O6 Os2 Pb1 (R32, No. 155) by r²SCAN => volume 12.7 Å³/atom
Ca1 O6 Sc2 Th1 (R3, No. 146) by HSE06 => volume 13.2 Å³/atom
Ag1 Cd1 Lu1 (P-62m, No. 189) by r²SCAN => volume 21.8 Å³/atom
Ni5 Se2 Si1 (I4/mmm, No. 139) by r2SCAN+rVV10 => volume 13.9 Å³/atom